According to TASK, an O vacancy with added H and F near the interface of SiO2 on the polar faces of 4H-SiC (a-SiO2, 0.9 Å from interface 1 with the Si-terminated (0001) face of 4H-SiC) (remark: one site in one model; a metastable level in HSE06; the same calculation in HSE06 missed its lab check) has a Fermi level above the 4H-SiC VBM at which charge states +2 and +1 have equal formation energy of 2.05 eV.